| compound | system | theory | remark | Hf 4f7/2 core-level binding energy (CLBE, from the surface's pre-adsorption vacuum level, aligned to one measured peak) [eV] |
|---|---|---|---|---|
| hydroxylated monoclinic HfO2(-111), with 2.3 terminal OH and 2.3 bridging OH per nm² | surface Hf atom (bonded to 6 O, and to N of the adsorbate; 1.5 Å below the adsorbate-free surface's top heavy atom; one of 2 alike) beside intact adsorbed SiH2(NEt2)2, coverage 0.57 per nm² | HSE06 ΔSCF on r2SCAN+rVV10 geometries | its lab check passed, but had no case like this; its calibration, in a metal, may not carry over; less sure for a transition metal in a compound | 21.34 |